SnPt$_{3}$SSe$_{7}$ (No. 6) was studied in r2SCAN+D3(BJ)-ATM (remark: doubtful: it relaxed to a cell whose proportions differ from the given one's by over 8%), where its formation energy equals -0.46 eV/atom.